Compound  System  Theory  Shortest nonbonded distance from adsorbate Cl to surface Br [Å]  Largest change in Si-Cl bond length on adsorption [Å]  Largest change in Si-H bond length on adsorption [Å]
SiH<sub>2</sub>Cl<sub>2</sub> adsorbed on silicon (100)-(2×1) terminated with one Br per dimer atom  coverage 0.85 per nm², intact  r2SCAN+rVV10  3.71  0.007  -0.001